Simulation summary

PbAl2ZrO6 (R32) by LAK → effective mass of electrons 1.38 m_e
PbSrTi2O6 (P4/mmm), at 6 GPa by r2SCAN (remark: doubtful) → effective mass of electrons 0.65 m_e
In2GaAlS4 (I-4) by r2SCAN → effective mass of electrons 0.41 m_e
KNaThCl6 (Cm), on the lattice of KNaPuCl6 by PBEsol (remark: doubtful) → effective mass of electrons 7.25 m_e
KYHfTiO6 (F-43m), at 4 GPa by MS1 → effective mass of electrons 0.53 m_e
MgPbZn2Se2S2 (Cm) by r2SCAN → effective mass of electrons 0.27 m_e
CaTiN2 (I-42d) by PBEsol (remark: doubtful) → effective mass of electrons 1.36 m_e
Sr4CaSnS6 (C2/m) by EV93 (remark: doubtful) → effective mass of electrons 0.50 m_e